Compound  Space group  Functional  Remark  Result
W$_{2}$IrRu  P4/mmm, no. 123  RPA@r2SCAN  -  formation enthalpy -0.09 eV/atom
MnCo5  P-62m  LDA (VWN)  doubtful: the run may have ended in a false, metastable or unconverged electronic or spin state  total magnetic moment per atom 0.00 μ_B/atom